DFT results

rev-vdW-DF2 on r2SCAN+rVV10 geometries predicts that one NH3 molecule in amorphous Si:H at 10 at.% H concentration (cell composition H12Si108) (at one cell's bottleneck, in a ring of 16 Si atoms, centred 0.81 Å from the nearest atom of the undisturbed glass, closest contact H to H 1.64 Å) (remark: not checked against measurements; a learned potential made the glass; for the intact gas, which may also react with the glass) has an activation energy of permeability (peak of the lowest-barrier path across the glass, gas-phase reference) of 1.05 eV and a diffusion activation energy ED (maximum along the most favourable pathway through the glass, measured from the most stable site) of 1.96 eV.
PBE0-D3(BJ) on r2SCAN+rVV10 geometries gives one N2 molecule in amorphous GeSe2 network (at the bottleneck in one periodic cell, closest contact 2.97 Å between N of the gas and Se of the glass, opening centred 2.51 Å from the nearest atom of the undisturbed structure) (remark: not checked against measurements; a learned potential made the glass) an activation energy of permeability (peak of the lowest-barrier path across the glass, gas-phase reference) of 0.56 eV and a diffusion activation energy ED (maximum along the most favourable pathway through the glass, measured from the most stable site) of 0.83 eV.